Computed values

We ran MS0 on V_Ge (q = 0) (site 2 of 2) in SnGe₂Si₇ in P1 (30-atom cell, from the pure elements) (remark: doubtful: it includes the strain energy of another functional's geometry) and found that its formation enthalpy is 3.82 eV.

When a (110)-oriented monoclinic hafnium(IV) oxide surface (3.6 Å film) is calculated with HSE06, the average nearest-neighbor distance is 1.980 Å, the slab thickness between the outermost nuclei is 2.112 Å and the shortest interatomic contact is 1.903 Å.

We ran r²SCAN+SOC on ZrRuAl in P31m and found that its mean density of states in a window of roughly ±0.4 eV centred on E_F is 0.649 states/eV per atom.

We ran RS-DDH on Au_Sb in Sb₂Se₂Te in R3̄m (1 in 26) (remark: doubtful: the k-mesh, or the interpolation on it, may be too coarse) and found that its theoretical max. energy gap near E_F is 0.515 eV.

When Co_Ni (5-fold site) in Sr₂CuNi₃Sb₄ in C222 (1 in 9) is calculated with LDA (remark: doubtful: it includes the strain energy of another functional's geometry), the ΔE_sub is 0.37 eV.

We ran MS-PBEl on a neutral Sb vacancy in SrScSb in I4/mmm (30-atom cell, from the pure elements) (remark: doubtful: it includes the strain energy of another functional's geometry) and found that its formation enthalpy is 3.90 eV.

When Hf_Ni (q = 0) in HfNi₄Si₂ in P4₂/mnm (28-atom cell) is calculated with PBEsol, the mean density of states in a window of roughly ±0.4 eV centred on E_F is 0.680 states/eV per atom.

We ran PBEsol+DMFT on a (101)-oriented Rb₂NiBr₄Cl₂ surface in I4/mmm (5.8 Å film) and found that its highest long-lived on-site d-electron moment in the paramagnetic (PM) phase is 0.000 μB and its largest instantaneous d-shell magnetic moment is 1.137 μB.

We ran MS1 on a (100)-oriented SrScSn surface in P4/nmm (9.5 Å film) (remark: doubtful: the gap is so narrow that the bands may be crossed or inverted) and found that its theoretical E_gap is 0.05 eV.

We ran PBEsol on P_In (q = 0) (next to 4 As) in In₂Ga₅P₂As₅ in Imm2 (28-atom cell) and found that its theoretical HOMO-LUMO energy gap ΔE_HL is 0.190 eV and its theoretical max. energy gap near E_F is 0.251 eV.

We ran RPA@r²SCAN on W₃PN₂ in R32 (remark: doubtful: it includes the strain energy of another functional's geometry) and found that its enthalpy of mixing ΔH_mix from the P6̄m2 end members WN and WP is 265.6 meV per atom.

We ran PBEsol on Ni₉Pb₂Ge in P3̄m1 and found that its formation energy is -0.01 eV/atom.

We ran PET-OMat-S (machine-learned potential) on SrPtSb₂ in Cmcm and found that its highest Gamma-point phonon wavenumber of the calculated cell is 167.5 cm^-1.

When W_Nb (q = 0) in TiNbWAl in F4̄3m (32-atom cell, from the pure elements) is calculated with TPSS (remark: doubtful: it includes the strain energy of another functional's geometry), the formation enthalpy is 0.44 eV.

When Zr₂Ti₂CuAg in P4mm is calculated with PBEsol, the mean density of states in a window of roughly ±0.4 eV centred on E_F is 0.924 states/eV per atom, the shear modulus (VRH average) is 43.87 GPa, the VRH-averaged elastic modulus E is 117.3 GPa, the enthalpy of mixing ΔH_mix from the P4/nmm end members ZrTiAg and ZrTiCu is 8.515 meV per atom, the Poisson's ratio ν_H in the Hill approximation is 0.337 and the longitudinal wave speed c_L in a polycrystal is 5.027 km/s.

We ran r²SCAN+SOC on V_Zn (q = 0) (site 3 of 4) in Ca₃LaZn₈ in P3 (36-atom cell, from the pure elements) (remark: doubtful: it includes the strain energy of another functional's geometry) and found that its formation enthalpy is 1.01 eV.